Simulation summary

With DFT (PBEsol), we obtain for BaSrTi2O6 (space group Fm-3m) (+2.4% biaxial strain in the (001) plane, other dimensions held) a computed band gap of 1.68 eV. In the lab, Ba0.5Sr0.5TiO3 (alloy, Pm-3m) shows an optical gap of 3.05 eV (film, spin-coated at 5500 rpm on Si, annealed at 850 C, Tauc plot from reflectance). With DFT (PBEsol), we obtain for orthorhombic CuOSeSr (space group Cmcm) (remark: without LO-TO splitting) a highest zone-center phonon frequency of 524 cm⁻¹. With DFT (PBE), we obtain for tetragonal CoGe6Ni2 (space group I4/mmm) (on the lattice of CoNi2Si6) a density of states within about 0.2 eV of the Fermi level of 0.252 states/eV per atom. With DFT (r2SCAN), we obtain for Ti3V2N5 (space group R-3m) (+2% uniaxial strain along [0001]) a volume of 9.3 Å³ per atom. With DFT (r2SCAN), we obtain for L12 Ag3Au (remark: doubtful) a mean Fermi velocity of 11.04 10⁵ m/s. Calculations on orthorhombic GeO8Si2Ti (space group Immm) (+1% biaxial strain in the (100) plane) with rSCAN yield a volume of 8.9 Å³ per atom. With DFT (PBEsol), we obtain for rhombohedral CuRu (space group R-3m) a formation energy of 0.31 eV per atom. Calculations on rhombohedral AlBNP (space group R3m) (+2% biaxial strain in the (0001) plane, other dimensions held) with HSE06@PBE yield a computed smallest direct gap of 2.416 eV. Calculations on trigonal CN3Nb4 (space group P3m1) (P3m1 order with 25% unlike pairs) with DFT-LDA yield a density of states within about 0.4 eV of the Fermi level of 0.397 states/eV per atom and an energy relative to the P-6m2 order of -27.83 meV/atom. With SevenNet-l3i5 (machine-learned potential), we obtain for Ag2NiSn (space group Pmm2) (remark: without LO-TO splitting) a highest zone-center phonon frequency of 177 cm⁻¹. Calculations on trigonal CoH2O2 (space group P-3m1) with HSEsol yield a largest spin moment on one atom of 2.718 μB. Calculations on cubic O6SnTe2 (space group Pa-3) with DFT (PBE) yield a computed smallest direct gap of 3.313 eV. With PBE+D3(BJ), we obtain for monoclinic ordered In0.75Ga0.25S (space group Pm) (remark: without LO-TO splitting) a highest zone-center phonon frequency of 325 cm⁻¹. With DFT (PBEsol), we obtain for bcc Au (remark: doubtful) a mean distance to the nearest neighbour of 2.809 Å and a mean distance from the Au site to its 8 nearest neighbours of 2.809 Å. With SevenNet-l3i5 (machine-learned potential), we obtain for cubic GeOSe (space group P2_13) (on the lattice of ZrOSe) a lowest optical phonon at the zone centre (negative if imaginary) of -187.7 cm⁻¹. With DFT (r2SCAN), we obtain for Pd2Si (space group P-62m) (-1.2% uniaxial strain along [1-100]) a lattice constant a of 6.424 Å, a lattice constant c of 3.531 Å, a density of 9.430 g/cm³, a mean distance to the nearest neighbour of 2.453 Å, a shortest distance from Pd to its first shell of neighbours of 2.399 Å and a longest distance from Pd to its first shell of neighbours of 2.859 Å. In experiments on unstrained Pd2Si (C22 type, P-62m), a = 6.49, c = 3.45 Å. In experiments on unstrained Pd2Si (Fe2P type, P-62m), the density is 9.589 g/cm³ (X-ray density). Calculations on stishovite (O2Si) (+3% uniaxial strain along [110]) with DFT (PBEsol) yield a lowest optical phonon at the zone centre (negative if imaginary) of 222.3 cm⁻¹ and a mean electronic relative permittivity of 3.486. Experiment gives unstrained O2Si (amorphous) an electronic permittivity of 2.15 (high-frequency dielectric constant). Calculations on W2SSe2Te (space group P3m1) (P3m1 order with 5% unlike pairs) with PET-MAD-S 1.6+D3(BJ) (machine-learned potential) yield a formation energy of -0.55 eV per atom. With PET-OMat-S (machine-learned potential), we obtain for LaIn6 (space group P4/nbm) (+3% uniaxial strain along [100], other dimensions held) an energy relative to the unstrained cell of 5.081 meV/atom and a uniaxial stress, positive in tension of 1.840 GPa. With DFT (PBEsol), we obtain for HfNbSi2C4 (space group P3m1) (+1.5% uniaxial strain along [0001], other dimensions held) a mean distance to the nearest neighbour of 1.965 Å, a shortest distance from Hf to its first shell of neighbours of 2.079 Å and a longest distance from Hf to its first shell of neighbours of 2.299 Å. Calculations on SnGeTe2 (space group R-3m) with DFT (PBEsol) yield a volume of 28.4 Å³ per atom. Calculations on Ga4P3As (space group P-4m2) (-2.4% biaxial strain in the (001) plane) with DFT (PBEsol) yield an energy relative to the unstrained cell of 10.51 meV/atom and a mean in-plane stress, positive in tension of -3.405 GPa. With rVV10, we obtain for orthorhombic ordered InCl0.5I0.5 (space group Amm2) (+2.4% biaxial strain in the (001) plane) a volume of 35.7 Å³ per atom. With SevenNet-0 (machine-learned potential), we obtain for rhombohedral CoRuSi2V2 (space group R-3m) a lowest optical phonon at the zone centre (negative if imaginary) of 110.0 cm⁻¹.